Computed values

Compound & Symmetry & System & Method & Remark & Result \\
\hline
monoclinic HfO2 & P21/c & Te on O's site, on the O site with 3 Hf neighbours at a mean 2.08 Å, net spin 0 μB at charge 0 and 1 μB at charge -1 & HSE06 + one-dimensional multiphonon theory & from an extrapolated curve; near or past the s-wave limit, so it only shows fast capture; such values missed their lab check badly, and real capture can be far faster & direct multiphonon capture cross-section at 300 K (electron capture at charge 0) 1.2e-14 cm²; direct multiphonon capture cross-section at 150 K (electron capture at charge 0) 1.3e-14 cm²; direct multiphonon capture cross-section at 450 K (electron capture at charge 0) 1.2e-14 cm²; direct multiphonon capture coefficient at 300 K (electron capture at charge 0) 1.2e-07 cm³/s; activation energy of the capture cross-section near 300 K (electron capture at charge 0) 0.00 eV \\
gallium(III) nitride & - & nitrogen self-interstitial, net spin 1 μB at charge 0 and 0 μB at charge -1 & r2SCAN + one-dimensional multiphonon theory with HSE06 coupling & other routes probably dominate; such values missed their lab check badly, and real capture can be far faster & direct multiphonon capture cross-section at 300 K (electron capture at charge 0) 2.7e-20 cm²; direct multiphonon capture cross-section at 300 K (hole capture at charge -1) 7.5e-21 cm² \\
4H-silicon carbide & P6_3mc, #186 & fluorine dopant on a carbon site next to a silicon-site vacancy, on the hexagonal site of Si and the quasi-cubic site of C, net spin 2 μB at charge +1 and 1 μB at charge 0, in a metastable form at charge 0 & DD-r2SCAN + one-dimensional multiphonon theory with HSE06 coupling & other routes probably dominate; such values missed their lab check badly, and real capture can be far faster & direct multiphonon capture cross-section at 300 K (hole capture at charge 0) 1.7e-24 cm² \\
β-silicon nitride & - & arsenic dopant on a silicon site, net spin 0 μB at charge +1 and 1 μB at charge 0 & HISS + one-dimensional multiphonon theory with HSE06 coupling & one charge is never the lowest (negative U); such values missed their lab check badly, and real capture can be far faster & direct multiphonon capture cross-section at 300 K (hole capture at charge 0) 4.7e-24 cm² \\
silicon & - & substitutional gold next to substitutional tellurium, net spin 2 μB at charge +1 and 1 μB at charge 0 & HSE06 + one-dimensional multiphonon theory & the spin is unsure; from an extrapolated curve; such values missed their lab check badly, and real capture can be far faster & direct multiphonon capture cross-section at 300 K (hole capture at charge 0) 2.2e-16 cm²; direct multiphonon capture cross-section at 150 K (hole capture at charge 0) 8.8e-18 cm²; direct multiphonon capture cross-section at 450 K (hole capture at charge 0) 8.7e-16 cm²; direct multiphonon capture coefficient at 300 K (hole capture at charge 0) 3.4e-09 cm³/s; activation energy of the capture cross-section near 300 K (hole capture at charge 0) 0.10 eV \\
alpha-quartz silicon dioxide & P3_221, #154 & sulfur dopant on an oxygen site next to an oxygen-site vacancy, net spin 1 μB at charge +1 and 0 μB at charge 0, in a metastable form at charge +1 & r2SCAN + one-dimensional multiphonon theory with HSE06 coupling & one charge is never the lowest (negative U); depends on where the coupling is taken; such values missed their lab check badly, and real capture can be far faster & direct multiphonon capture cross-section at 300 K (hole capture at charge 0) 6.7e-15 cm² \\
alpha-Al2O3 & R-3c & Ga on Al's site, net spin 1 μB at charge +1 and 0 μB at charge 0 & DD-r2SCAN + one-dimensional multiphonon theory with HSE06 coupling & from an extrapolated curve; such values missed their lab check badly, and real capture can be far faster & direct multiphonon capture cross-section at 300 K (hole capture at charge 0) 8.7e-15 cm² \\
bixbyite indium sesquioxide & - & nickel dopant on an indium site, on the In site with 6 O neighbours at a mean 2.18 Å, net spin 0 μB at charge +1 and 1 μB at charge 0 & DD-r2SCAN + one-dimensional multiphonon theory with HSE06 coupling & a lower electronic state was found; from an extrapolated curve; other routes probably dominate; depends on where the coupling is taken; such values missed their lab check badly, and real capture can be far faster & direct multiphonon capture cross-section at 300 K (electron capture at charge +1) 3.5e-18 cm² \\
IGZO & P2/m, #10 & antisite gallium on the zinc sublattice next to an oxygen-site vacancy, with its cations ordered, on the O site with 2 Ga + 2 Zn neighbours at a mean 1.99 Å, net spin 1 μB at charge +2 and 0 μB at charge +1, in a metastable form at charge +2 & r2SCAN + one-dimensional multiphonon theory with HSE06 coupling & one charge is never the lowest (negative U); the pair isn't bound at some charges; from an extrapolated curve; near or past the s-wave limit, so it only shows fast capture; such values missed their lab check badly, and real capture can be far faster & direct multiphonon capture cross-section at 300 K (electron capture at charge +2) 6.7e-12 cm² \\
zinc-blende SiGe & F-43m & Sb on Si's site next to interstitial H, an ordered alloy, net spin 0 μB at charge +2 and 1 μB at charge +1, in a metastable form at charge +1 & r2SCAN + one-dimensional multiphonon theory with HSE06 coupling & one charge is never the lowest (negative U); the pair isn't bound at some charges; other routes probably dominate; such values missed their lab check badly, and real capture can be far faster & direct multiphonon capture cross-section at 300 K (hole capture at charge +1) 2e-19 cm² \\
beta-Ga2O3 & C2/m & vacancy of O, on the O site with 3 Ga neighbours at a mean 1.87 Å, net spin 1 μB at charge +1 and 0 μB at charge 0, in a metastable form at charge +1 & HISS + one-dimensional multiphonon theory with HSE06 coupling & one charge is never the lowest (negative U); from an extrapolated curve; such values missed their lab check badly, and real capture can be far faster & direct multiphonon capture cross-section at 300 K (electron capture at charge +1) 3.8e-15 cm² \\
indium(III) phosphide & - & oxygen dopant on a phosphorus site, net spin 0 μB at charge +1 and 1 μB at charge 0 & HISS + one-dimensional multiphonon theory with HSE06 coupling & such values missed their lab check badly, and real capture can be far faster & direct multiphonon capture cross-section at 300 K (electron capture at charge +1) 4.8e-14 cm² \\